First-principles data

H interstitial in amorphous In-Al-O (In:Al = 2:1) by HISS (remark: a learned potential made the glass; not checked against measurements; some of its traps are shallow in r2SCAN, and may ionise in a larger cell) => standard deviation across sites of the energy of a hydroxyl next to two trapped electrons relative to the hydride in charge state -1 0.59 eV
interstitial H in amorphous In2O3 (in cells of 150 atoms) by r²SCAN (remark: a learned potential made the glass; not checked against measurements; some of its traps are shallow in r2SCAN, and may ionise in a larger cell) => standard deviation across sites of the energy of a hydroxyl next to two trapped electrons relative to the hydride in charge state -1 0.64 eV